## Hf3Fe3Pb2Ge [P-6]
PBE results
remark: doubtful: it includes the strain energy of another functional's geometry
energy relative to the composition-weighted average of HfFeGe and HfFePb in their P6̄2m forms: -12.74 meV atom⁻¹